First-principles data

Crystal  Space group  Case  Method  Remark  Result
Al3Os2  I4/mmm  -  LAK  not checked against measurements  G/A (ballistic) across (001) 0.230 ×10¹⁵ S/m²; G/A (ballistic) across (100) 0.535 ×10¹⁵ S/m²; G/A (ballistic) across (110) 0.555 ×10¹⁵ S/m²; G/A (ballistic) across (101) 0.526 ×10¹⁵ S/m²; G/A (ballistic) across (111) 0.551 ×10¹⁵ S/m²; average Sharvin conductance per unit area over all plane orientations 0.467 ×10¹⁵ S/m²
Si  -  complex of substitutional Ga and substitutional C, charge -1, C3v symmetry, local vibrational mode: the highest of 2, 2-fold degenerate  PBEsol at r²SCAN's lattice  -  vibrational wavenumber in the harmonic approximation using a cell with 64 sites and a single k point 643 cm-1
cyclo[C(CH2CH3)CH2CH2CHCH] adsorbate on IrSi(011) with Si termination (axes b < a < c)  -  -  rev-vdW-DF2  -  nearest-neighbour C_ads–Si_surf distance 1.91 Å; nearest-neighbour C_ads–Ir_surf distance 2.22 Å; d_max(C-C) within the adsorbate 1.57 Å
gas-phase reaction SiCl(CH3)3 + Si(OH)(CH3)(OSiH3)2 → Si(CH3)(OSiH3)2(OSi(CH3)3) + HCl  -  second reactant: a molecular model of a silanol beside a methyl; surface modeled: a low-k organosilicate  r²SCAN-D4//ωB97X-D3(BJ)  not checked against measurements  reaction enthalpy ΔH_r (298 K) -18.7 kJ/mol